formula	space group	functional	result	measured
Na2CaOsH6	R-3	r²SCAN	energy of formation -0.37 eV per atom	-
Y2O3	R-3c	r²SCAN	calculated band gap 5.06 eV	Y2O3 (cubic, Ia-3): band gap 5.6 eV
Ca2AuN	Cmcm	r2SCAN+rVV10	energy of formation -0.93 eV per atom	-
delafossite CuCoO2	R-3m	r²SCAN	energy of formation -1.11 eV per atom	-
Zr3SnO8	P2	r²SCAN	static permittivity 22.2	-
RuBe12	I4/mmm	GGA-PBE	lowest plasma frequency of any direction 4.18 eV; highest plasma frequency of any direction 4.48 eV; root-mean-square Fermi velocity 5.18 10⁵ m/s; resistivity times mean free path 15.2 10⁻¹⁶ Ω m²; resistivity times mean free path, along the best axis 14.7 10⁻¹⁶ Ω m²; resistivity times mean free path, along the worst axis 15.5 10⁻¹⁶ Ω m²	-
NaAlSnS4	I-4	r2SCAN+rVV10	volume 25.1 Å³ per atom	-
L21 YAu2In	-	r²SCAN	share of sunlight that a flat surface absorbs 28 %; plasmonic quality −ε1/ε2 at 633 nm 1.61; reflectance at 633 nm 80 %; transmittance of daylight through a film 10 nm thick 38 %	-